DFT results

At the r²SCAN level, strontium tantalum fluoride (SrTa2F11) (Ibam) shows a plasma frequency of 0.39 eV, a rms Fermi velocity of 1.40 ×10⁵ m/s, a resistivity times mean free path of 475 ×10⁻¹⁶ Ω m², a lowest plasma frequency of 0.05 eV, a highest plasma frequency of 0.59 eV and a resistivity times mean free path along best axis of 214 ×10⁻¹⁶ Ω m².
According to r²SCAN, CaCo2Ge2 (P4/nmm) has a plasma frequency of 2.92 eV, a rms Fermi velocity of 2.86 ×10⁵ m/s, a resistivity times mean free path of 18.3 ×10⁻¹⁶ Ω m², a lowest plasma frequency of 1.87 eV, a highest plasma frequency of 3.32 eV and a resistivity times mean free path along best axis of 14.4 ×10⁻¹⁶ Ω m².
At the r²SCAN level, HfSb2 (P4/nmm) shows a plasma frequency of 4.22 eV, a rms Fermi velocity of 6.51 ×10⁵ m/s, a resistivity times mean free path of 19.3 ×10⁻¹⁶ Ω m², a lowest plasma frequency of 2.21 eV, a highest plasma frequency of 4.93 eV and a resistivity times mean free path along best axis of 14.7 ×10⁻¹⁶ Ω m².
At the r²SCAN level, La6MgGe2 (Immm) shows a plasma frequency of 1.51 eV, a rms Fermi velocity of 1.90 ×10⁵ m/s, a resistivity times mean free path of 45.4 ×10⁻¹⁶ Ω m², a lowest plasma frequency of 1.35 eV, a highest plasma frequency of 1.74 eV and a resistivity times mean free path along best axis of 35.9 ×10⁻¹⁶ Ω m².
According to r²SCAN, NbNi14Al intermetallic (P4/mmm) has a plasma frequency of 2.95 eV, a rms Fermi velocity of 1.91 ×10⁵ m/s, a resistivity times mean free path of 15.4 ×10⁻¹⁶ Ω m², a lowest plasma frequency of 2.46 eV, a highest plasma frequency of 3.17 eV and a resistivity times mean free path along best axis of 14.2 ×10⁻¹⁶ Ω m².
According to r²SCAN, SrCu4Sn12 (Im-3) has a plasma frequency of 3.93 eV, a rms Fermi velocity of 5.94 ×10⁵ m/s and a resistivity times mean free path of 20.1 ×10⁻¹⁶ Ω m².
At the r²SCAN level, Hf2MnPd intermetallic (P4/mmm) shows a plasma frequency of 4.74 eV, a rms Fermi velocity of 5.26 ×10⁵ m/s, a resistivity times mean free path of 11.9 ×10⁻¹⁶ Ω m², a lowest plasma frequency of 4.44 eV, a highest plasma frequency of 5.28 eV and a resistivity times mean free path along best axis of 8.53 ×10⁻¹⁶ Ω m².
According to r²SCAN, V4CrRu intermetallic (Cmmm) has a plasma frequency of 5.36 eV, a rms Fermi velocity of 5.68 ×10⁵ m/s, a resistivity times mean free path of 10.2 ×10⁻¹⁶ Ω m², a lowest plasma frequency of 4.84 eV, a highest plasma frequency of 5.82 eV and a resistivity times mean free path along best axis of 8.86 ×10⁻¹⁶ Ω m².
At the r²SCAN level, SrRuIn4 intermetallic (Pmma) shows a plasma frequency of 3.42 eV, a rms Fermi velocity of 4.23 ×10⁵ m/s, a resistivity times mean free path of 19.5 ×10⁻¹⁶ Ω m², a lowest plasma frequency of 2.54 eV, a highest plasma frequency of 4.19 eV and a resistivity times mean free path along best axis of 14.1 ×10⁻¹⁶ Ω m².
At the r²SCAN level, ScPt5 (Cmmm) shows a plasma frequency of 4.70 eV, a rms Fermi velocity of 3.61 ×10⁵ m/s, a resistivity times mean free path of 9.90 ×10⁻¹⁶ Ω m², a lowest plasma frequency of 3.92 eV, a highest plasma frequency of 5.05 eV and a resistivity times mean free path along best axis of 8.81 ×10⁻¹⁶ Ω m².
At the r²SCAN level, Sr3Ag2Zn4 intermetallic (C2/m) shows a plasma frequency of 4.65 eV, a rms Fermi velocity of 5.71 ×10⁵ m/s, a resistivity times mean free path of 14.5 ×10⁻¹⁶ Ω m², a lowest plasma frequency of 3.81 eV, a highest plasma frequency of 5.22 eV and a resistivity times mean free path along best axis of 11.4 ×10⁻¹⁶ Ω m².
According to r²SCAN, Eu3Rh4Al12 (P63/mmc) has a plasma frequency of 1.92 eV, a rms Fermi velocity of 2.21 ×10⁵ m/s, a resistivity times mean free path of 38.7 ×10⁻¹⁶ Ω m², a lowest plasma frequency of 1.20 eV, a highest plasma frequency of 2.19 eV and a resistivity times mean free path along best axis of 30.8 ×10⁻¹⁶ Ω m².
According to r²SCAN, hafnium titanium carbide (Hf5TiC5) (C2/m) has a plasma frequency of 3.32 eV, a rms Fermi velocity of 4.38 ×10⁵ m/s, a resistivity times mean free path of 21.3 ×10⁻¹⁶ Ω m², a lowest plasma frequency of 2.91 eV, a highest plasma frequency of 3.77 eV and a resistivity times mean free path along best axis of 17.5 ×10⁻¹⁶ Ω m².
According to r²SCAN, zirconium silicide (Zr20Si13) (P2/m) has a plasma frequency of 2.27 eV, a rms Fermi velocity of 2.81 ×10⁵ m/s, a resistivity times mean free path of 29.0 ×10⁻¹⁶ Ω m², a lowest plasma frequency of 1.78 eV, a highest plasma frequency of 3.02 eV and a resistivity times mean free path along best axis of 18.7 ×10⁻¹⁶ Ω m².
At the r²SCAN level, molybdenum chromium silicide (MoCrSi4) (P4/mmm) shows a plasma frequency of 1.85 eV, a rms Fermi velocity of 5.26 ×10⁵ m/s, a resistivity times mean free path of 77.4 ×10⁻¹⁶ Ω m², a lowest plasma frequency of 1.66 eV, a highest plasma frequency of 2.19 eV and a resistivity times mean free path along best axis of 54.0 ×10⁻¹⁶ Ω m².
According to r²SCAN, Ti3In3Al2 intermetallic (P-62m) has a plasma frequency of 1.58 eV, a rms Fermi velocity of 1.67 ×10⁵ m/s, a resistivity times mean free path of 35.4 ×10⁻¹⁶ Ω m², a lowest plasma frequency of 1.21 eV, a highest plasma frequency of 2.13 eV and a resistivity times mean free path along best axis of 20.2 ×10⁻¹⁶ Ω m².